crystal & space group & system & theory & remark & result \\
\hline
Cd₅Cu & Pmmm, #47 & - & HSE06 hybrid DFT & - & calculated E_gap 0.00 eV \\
Ga₃Al₂AsSb₄ & Imm2, #44 & - & DFT (PBEsol) & doubtful: the gap is so narrow that the bands may be inverted & directional harmonic mean hole mass ⟨1/m_h*⟩⁻¹ 0.069 m_e \\
PtZnF4 & I-4 & on the lattice of PdZnF4 & DFT (PBEsol) & - & average nearest-neighbor distance 1.924 Å; mean bond length between the Pt site and its 4 nearest neighbours 1.977 Å \\
PbSn & R-3m, #166 & -3% [1-100] uniaxial strain & DFT-LDA & - & V/N 34.6 A^3/atom \\